Calculated properties

[DFT-r2SCAN] tetragonal NpGdO4 (P4/mmm) (remark: the magnetic order is undecided): net magnetic moment μ = 1.50 μB/atom
[DFT-r2SCAN] tetragonal Ni2La3O6 (I4/mmm) (remark: the magnetic order is undecided): net magnetic moment μ = 0.00 μB/atom
[DFT-r2SCAN] EuAlHO2 (P4/mmm): net magnetic moment μ = 1.40 μB/atom
[DFT-PBE] monoclinic BeBO2F (Cc): net magnetic moment μ = 0.00 μB/atom
[DFT-r2SCAN] orthorhombic CuCs2Sb (Cmcm): net magnetic moment μ = 0.00 μB/atom
[DFT-r2SCAN] cubic ReCrLaO6 (F-43m): net magnetic moment μ = 0.22 μB/atom
[DFT-r2SCAN] Cd2Al2Te5 (P1): net magnetic moment μ = 0.00 μB/atom
[r²SCAN+rVV10] hexagonal MoK3S3 (P-62m): net magnetic moment μ = 0.00 μB/atom
[DFT-PBE] orthorhombic WVZr (Imma): net magnetic moment μ = 0.00 μB/atom
[DFT-HSE06] trigonal CaAlCH (P3m1): net magnetic moment μ = 0.00 μB/atom
[DFT-PBE] tetragonal SnMgEr (I4/mmm) (remark: 4f moments left out): net magnetic moment μ = 0.00 μB/atom
[DFT-r2SCAN] monoclinic ScLiAs2O7 (C2): net magnetic moment μ = 0.00 μB/atom
[r²SCAN+rVV10] monoclinic Cu3La3As4 (C2/m): net magnetic moment μ = 0.00 μB/atom
[r²SCAN+U] monoclinic NaCo3O6·2H2O (C2/m): net magnetic moment μ = 0.00 μB/atom
[DFT-HSE06] triclinic MoAgO2F4 (P-1): net magnetic moment μ = 0.00 μB/atom
[DFT-r2SCAN] rhombohedral Ga14Li3 (R3m): net magnetic moment μ = 0.00 μB/atom
[DFT-HSE06] tetragonal Eu2Rb2OTe2 (I4/mmm): net magnetic moment μ = 2.00 μB/atom
[DFT-r2SCAN] beta-Sr2GeN2: net magnetic moment μ = 0.00 μB/atom
[DFT-PBE] Cs2Mn3Se4 (Ibam): net magnetic moment μ = 0.00 μB/atom
[DFT-r2SCAN] LiFeAlSi (F-43m): net magnetic moment μ = 0.00 μB/atom
[DFT-r2SCAN] orthorhombic CoCs2Cl4 (Pnma): net magnetic moment μ = 0.00 μB/atom
[r²SCANh] orthorhombic Li7Ge2O6F3 (Cmc21): net magnetic moment μ = 0.00 μB/atom
[DFT-r2SCAN] rhombohedral PdRh3Mn3Hf (R3m): net magnetic moment μ = 1.76 μB/atom
[r²SCAN+U] monoclinic Cr2F5 (C2/c): net magnetic moment μ = 0.00 μB/atom
[r²SCAN+rVV10] monoclinic GdLi3Cl6 (C2) (remark: the magnetic order is undecided): net magnetic moment μ = 0.70 μB/atom
[r²SCAN+rVV10] ZrGe3Se3S2 (P3m1): net magnetic moment μ = 0.00 μB/atom
[DFT-PBE] orthorhombic Al3Cu3Ta4Si2 (Amm2): net magnetic moment μ = 0.00 μB/atom
[DFT-HSE06] orthorhombic Cd2SeS (Pmc21): net magnetic moment μ = 0.00 μB/atom
[r²SCAN+U+rVV10] Cs2CoCl6 (I4/mmm) (remark: the magnetic order is undecided): net magnetic moment μ = 0.00 μB/atom
[r²SCAN+U] orthorhombic V2KO4 (Pnma): net magnetic moment μ = 0.43 μB/atom
[DFT-r2SCAN] hexagonal Ta3PbS6 (P63/mcm): net magnetic moment μ = 0.00 μB/atom
[DFT-PBE] HfS2 (P63mc): net magnetic moment μ = 0.00 μB/atom